Simulation summary

C6H6FN in Pca21, No. 29 by r2SCAN with spin–orbit coupling -> valence-band spin splitting Δv 0.00 meV, SOC-induced conduction-band spin splitting 0.00 meV
ordered BaTe0.5Se0.5 in R3m, No. 160 by r2SCAN with spin–orbit coupling -> valence-band spin splitting Δv 12 meV, VB spin-splitting coefficient α 0.23 eV Å, SOC-induced conduction-band spin splitting 0.00 meV
VO2F in P212121, No. 19 by r2SCAN with spin–orbit coupling -> valence-band spin splitting Δv 1 meV, SOC-induced conduction-band spin splitting 10 meV
Bi2(SeO3)2(SeO4) in C2/c, No. 15 by r2SCAN with spin–orbit coupling -> valence-band spin splitting Δv 0.00 meV, VB spin-splitting coefficient α 0.00 eV Å, SOC-induced conduction-band spin splitting 0.00 meV, CB spin-splitting coefficient α 0.00 eV Å
Tl4V2O7 in P-3m1, No. 164 by r2SCAN with spin–orbit coupling -> valence-band spin splitting Δv 0.00 meV, VB spin-splitting coefficient α 0.00 eV Å, SOC-induced conduction-band spin splitting 0.00 meV, CB spin-splitting coefficient α 0.00 eV Å
K3MoO3(PO4) in C2/m, No. 12 by r2SCAN with spin–orbit coupling -> valence-band spin splitting Δv 0.00 meV, VB spin-splitting coefficient α 0.00 eV Å, SOC-induced conduction-band spin splitting 0.00 meV, CB spin-splitting coefficient α 0.00 eV Å
LaBi2O4Br in P4/mmm, No. 123 by r2SCAN with spin–orbit coupling -> valence-band spin splitting Δv 0.00 meV, VB spin-splitting coefficient α 0.00 eV Å, SOC-induced conduction-band spin splitting 0.00 meV, CB spin-splitting coefficient α 0.00 eV Å
Sr2HfS4 in P21/m, No. 11 by r2SCAN with spin–orbit coupling -> valence-band spin splitting Δv 0.00 meV, VB spin-splitting coefficient α 0.00 eV Å, SOC-induced conduction-band spin splitting 0.00 meV, CB spin-splitting coefficient α 0.00 eV Å